Calculated properties

Formula	Space group	Method	Result
Ni2SnSe3	R-3m	r2SCAN+rVV10	energy of formation -0.31 eV per atom
AgCaP3O9	P-1, triclinic	r2SCAN	electrons per atom (filled shells, Ag 4d) 9.9; band centre from the valence band top (filled shells, Ag 4d) -1.02 eV; electrons per atom (filled shells, P 3p) 1.0; band centre from the valence band top (filled shells, P 3p) -6.51 eV; electrons per atom (filled shells, O 2p) 4.9; band centre from the valence band top (filled shells, O 2p) -4.07 eV
SrSO4	P6422, hexagonal	r2SCAN	nearest neighbours (S–O) 1.48 Å; nearest neighbours (Sr–O) 2.54 Å
Pd2RuNb	P4/mmm, tetragonal	r2SCAN	states at the Fermi level 0.83 per eV per atom